Calculated properties

Rh2InSn [I4/mmm], (100) facet, 6.5 Å slab by rev-vdW-DF2 (remark: doubtful: it includes the strain energy of another functional's geometry) => surface energy per unit area 1.2 J/m^2
silver tetrathioarsenate (Ag3AsS4) [Pmn2_1], (100) facet, 3.9 Å slab by MS0 => E_vac − E_VBM 5.7 eV
BaCuGe3 [I4mm] by r2SCAN => volume 21 Å3/atom
LaAu2Zn2 [I4/mmm], Mg at the Zn position, 1 of 10 replaced by HSE06 => substitution energy E_sub -0.2 eV
UCu5 [F-43m], neutral antisite Cu on the U sublattice, 24-site supercell by PBEsol => mean outward displacement of first-shell atoms from the defect site -0.064 angstrom, largest displacement magnitude among host-lattice atoms 0.070 angstrom
V2Ru [Cmcm] by PBEsol => formation energy from the elements -0.3 eV per atom
Sc3GaAlN5 [Imm2], (010) facet, 8.8 Å slab by r2SCAN+D3(BJ)-ATM => conduction band minimum below the vacuum level 2.9 eV
platinum monosulfide (PtS) [P4_2/m], Si at the S position, x_Si = 12.5% by HSE06 => calculated largest gap near EF 0.891 eV, calculated E_LUMO − E_HOMO 0.891 eV; vs expt.: PtS (tetragonal, B17, P42/mmc): band gap = 0.64 eV (polycrystal, thermal gap, p-type)